Computed values

When TaNi3Pt4 (I4/mmm) is calculated with DFT-r2SCAN, the volumetric mass density is 17.06 g/cm3, the formation energy ΔEcp relative to the most competing phases is 29 meV per atom, the cohesive energy is 5.98 eV atom⁻¹ and the electronic density of states at the Fermi level N(EF) is 0.67 per eV per atom.